adsorption of Cr(acac)3 on hydroxylated α-Al2O3(0001) carrying 15.3 bridging OH per nm², undissociated, 0.73 molecules/nm² | rev-vdW-DF2//r2SCAN+rVV10 (remark: not checked against measurements) | electronic adsorption energy ΔE_ads, exothermic negative -0.82 eV
acetylacetone (enol) adsorbed on bare monoclinic HfO2(-111), coverage 0.76 per nm², intact | ωB97M-V//r2SCAN+rVV10 (remark: at best metastable, as a reacted form is lower in r2SCAN+rVV10) | electronic adsorption energy ΔE_ads, exothermic negative -2.46 eV
NH2 on amorphous SiO2 bearing 2.1 nm⁻² –OSi(CH3)3 and 2.1 nm⁻² OH, undissociated, 0.69 molecules/nm² | HSE06-D3//r2SCAN+rVV10 (remark: not checked against measurements; distant slab atoms move, so it may depend on the cell's size; one small patch, and a learned potential made the glass; the surface is metastable, as it has a lower form; at best metastable, as a reacted form is lower in r2SCAN+rVV10) | electronic adsorption energy ΔE_ads, exothermic negative -0.59 eV
H2S on Si(110) whose top Si atoms each carry one H, undissociated, 0.80 molecules/nm² | RPBE-D3//r2SCAN+rVV10 (remark: not checked against measurements) | electronic adsorption energy ΔE_ads, exothermic negative -0.16 eV
CHF3 on Cl-terminated Si0.5Ge0.5(100)-(2×1), with one Cl per dimer atom, undissociated, 0.82 molecules/nm² | RPBE-D3//r2SCAN+rVV10 (remark: not checked against measurements; one random arrangement of the alloy) | electronic adsorption energy ΔE_ads, exothermic negative -0.13 eV
HCl adsorbed on Mo(110) with an N precoverage of 8.0 nm⁻², supercell area of 1.12 nm² | RPBE//rev-vdW-DF2 (remark: the same calculation in rev-vdW-DF2 missed its lab check on clean surfaces; an adsorbed state may be short-lived) | adsorbate binding energy (negative = attractive) 0.07 eV
TiCl4 adsorbed on Ge(100)-(2×1), with one H on each dimer atom, coverage 0.78 per nm², intact | RPA@PBEsol//r2SCAN+rVV10 (remark: not checked against measurements) | electronic adsorption energy ΔE_ads, exothermic negative -0.37 eV
BF3/Ir(111) | r2SCAN+rVV10//rev-vdW-DF2 (remark: the same calculation in rev-vdW-DF2 missed its lab check) | adsorbate binding energy (negative = attractive) -0.32 eV | ΔEf (vs. HF(g), BH3(g), H2(g)) -4.62 eV
SiMe2(NMe2)2 adsorbed on hydroxylated bixbyite Y2O3(111), with 3.1 bridging OH per nm², undissociated, 0.52 molecules/nm² | HSE06-D3//r2SCAN+rVV10 (remark: not checked against measurements) | electronic adsorption energy ΔE_ads, exothermic negative -1.19 eV
O3 adsorbed on TiN(111), with a full layer of NH in the places of the next N, coverage 1.08 per nm², intact | r2SCAN+rVV10 (remark: not checked against measurements; an idealized termination; at best metastable, as a reacted form is lower in r2SCAN+rVV10; a bond of the surface opens) | electronic adsorption energy ΔE_ads, exothermic negative -3.21 eV
CF2 adsorbed on bare rutile TiO2(110), coverage 0.87 per nm², intact | rev-vdW-DF2//r2SCAN+rVV10 (remark: not checked against measurements; depends on the slab's thickness) | electronic adsorption energy ΔE_ads, exothermic negative -1.44 eV
EtOH adsorbed on fluorinated wurtzite ZnO(10-10), with 11.9 F per nm², coverage 0.75 per nm², intact | RPBE-D3//r2SCAN+rVV10 (remark: not checked against measurements; the surface is metastable, as it has a lower form) | electronic adsorption energy ΔE_ads, exothermic negative -0.89 eV